Calculated properties

Calculations on the Hf_Zr-Ti_Zr associate in m-ZrO2 (charge -1, spin 1/2, about C1 symmetry, nucleus: Ti with 7 O at 2.03 to 2.34 Å, part of the defect and with the most spin) with PBEsol on HSE06 geometries yield a net spin within the atom's Voronoi cell of 0.788 electrons.
Calculations on the band of the torsion of NH2 bonded to Si (mixed with the wag of NH2 bonded to Si; bend of NH bonded to two Si; one mode per cell) at the reacting site after the step N-HfCl(NH2)2* + NH3 → N-Hf(NH2)3* + HCl (earlier: HfCl4 binds at N-H and loses Cl as HCl, then NH3 replaces the grafted group's Cl with NH2, releasing HCl (twice)) on β-Si3N4(0001) with NH2 and NH coverages of 6.0 and 6.0 nm⁻² (simulation cell of 1.5 nm²) with r2SCAN+rVV10 (remark: the product may have lower forms; less sure, as it couples to atoms that were held) yield a proportion of the band due to the named motion of 37 %.
With LAK on r2SCAN geometries, we obtain for an O atom (of a hydroxyl; neighbours In at 2.17 Å (which has 6 O), In at 2.23 Å (5 O); H at 0.986 Å; 0.99 Å from the defect) at interstitial H (charge -1; as a hydroxyl; nearest metals In at 2.7 Å, In at 2.7 Å, In at 2.7 Å, In at 2.8 Å and Ga at 3.1 Å) in a-InGaZnO (In:Ga:Zn = 3:1:1) (remark: such values missed their lab check; a learned potential made the glass; metals trap two of the electrons, and in HSE06 such forms are almost never as stable as charge +1; includes a lasting rearrangement of the glass) a ¹⁷O quadrupolar coupling constant C_Q of -5.53 MHz and an electric-field-gradient (EFG) asymmetry η of 0.78.
With PBEsol on rescaled r2SCAN geometries, we obtain for an isolated [100] nanowire with a diameter of 0.42 nm, made of ZrSi2 (Cmcm) (wire stoichiometry ZrSi2, 3 atoms in the 1D unit cell) (remark: not checked against measurements) an E − E_bulk per atom at 0 K of 2.361 eV atom⁻¹ and an excess energy normalized by the nominal surface area at 0 K of 2.39 J/m2.